formula & system & functional & remark & smallest-magnitude principal value of the ¹⁷O hyperfine tensor [MHz] & ¹⁷O HFC principal value A$_{ii}$ (second largest in magnitude) [MHz] & ¹⁷O A-tensor eigenvalue of largest magnitude [MHz] & core contribution to the ¹⁷O Fermi contact term [MHz] \\
\hline
corundum (alumina) & Si–Ca defect pair (Si$_\text{Al}$–Ca$_\text{Al}$), charge +2, spin 1, about C1 symmetry, nucleus: O with 4 Al at 1.87 to 2.20 Å and 1 O at 2.15 Å, with the most spin & DFT-HSE06 & - & 16.1 & 16.2 & -116 & 37.1 \\
monoclinic hafnium oxide & Y–C defect pair (Y$_\text{Hf}$–C$_\text{O}$), charge +2, spin 1/2, on the O site with 3 Hf at a mean 2.08 Å, about C1 symmetry, nucleus: O with 4 Hf at 2.12 to 2.28 Å, 2.56 Å from the atom with the most spin & DFT-HSE06 & - & -6.44 & -6.61 & -14.6 & 1.65 \\
monoclinic zirconia & Ru on the Zr site, charge +2, spin 1, about C1 symmetry, nucleus: O with 1 Ru at 2.11 Å, 3 Zr at 2.22 to 2.32 Å and 2 O at 2.38 to 2.40 Å, 2.11 Å from the atom with the most spin & DFT-HSE06 & the ground state is unsure & -1.70 & -3.99 & 13.4 & -3.35 \\
bixbyite indium oxide & Zn–N defect pair (Zn$_\text{In}$–N$_\text{O}$), charge +3, spin 1/2, on the In site with 6 O at a mean 2.19 Å, about C1 symmetry, nucleus: O with 1 N at 1.33 Å and 2 In at 2.29 to 2.31 Å, 1.33 Å from the atom with the most spin, mean of 2 alike & DFT-HSE06 & - & 10.1 & 12.6 & -73.7 & 21.6 \\